DFT results

| Crystal | Symmetry | Functional | Computed band gap [eV] |
|---|---|---|---|
| InSiTe3 | R-3, rhombohedral | DFT-HSE06 | 1.21 |